DFT results

DFT-PBEsol run on Sc2AgGa2 (P4/mbm) finished: density of states within about 0.4 eV of the Fermi level = 0.633 states/eV per atom
DFT-HSE06 run on rhombohedral Ta2Be17 (R-3m, No. 166), neutral beryllium vacancy (10-fold site), 38 atoms/cell finished: density of states within about 0.4 eV of the Fermi level = 0.160 states/eV per atom
DFT-r2SCAN run on Mg2Ti3AlS8 (R-3m) finished: density of states within about 0.4 eV of the Fermi level = 0.400 states/eV per atom, spin polarisation near the Fermi level = 95.22 %, largest spin moment on one atom = 0.841 μB
r2SCAN+SOC run on W2TiMoSi4 (Pmm2), Cr substituting for W (site 3 of 4), 1 in 8 finished: density of states within about 0.4 eV of the Fermi level = 0.492 states/eV per atom
DFT-PBEsol run on monoclinic PdNiPt2Zr4 (Pm, No. 6) finished: density of states within about 0.4 eV of the Fermi level = 0.799 states/eV per atom, shear modulus (Hill average) = 42.98 GPa, Young's modulus (Hill average) = 118.6 GPa, highest zone-centre vibration of the computed cell = 215.3 cm⁻¹, energy of mixing from Zr2PtPd and Zr2PtNi in the Pmn21 structure = 1.187 meV/atom, Poisson's ratio (Hill average) = 0.380
rev-vdW-DF2 run on HfSnSe2Te2 (P-3m1), neutral Sn-on-Hf antisite, 24-atom cell finished: density of states within about 0.4 eV of the Fermi level = 0.248 states/eV per atom
OFR2 run on rhombohedral Pd3PtSr2 (R-3m, No. 166) finished: density of states within about 0.4 eV of the Fermi level = 0.463 states/eV per atom
BEEF-vdW run on YSi3 (I4/mmm), Ni substituting for Si (site 2 of 2), 1 in 24 finished: density of states within about 0.4 eV of the Fermi level = 0.366 states/eV per atom
r2SCAN+SOC run on cubic AlCu2Ti (Fm-3m, No. 225), rhenium dopant on a titanium site, 1/8 substitution finished: density of states within about 0.4 eV of the Fermi level = 0.488 states/eV per atom
rev-vdW-DF2 run on triclinic Sn6Te4S5 (P1, No. 1) finished: density of states within about 0.4 eV of the Fermi level = 0.435 states/eV per atom, energy of mixing from Sn2Te3 and Sn2S3 in the R-3m structure = 25.76 meV/atom
DFT-PBEsol run on monoclinic ordered Ge0.75Si0.25C (Pm, No. 6), neutral carbon vacancy (site 1 of 4), 32 atoms/cell finished: density of states within about 0.4 eV of the Fermi level = 0.267 states/eV per atom
DFT-PBEsol run on orthorhombic CuSrO2 (Cmcm, No. 63), indium dopant on a copper site, 1/8 substitution finished: density of states within about 0.4 eV of the Fermi level = 0.223 states/eV per atom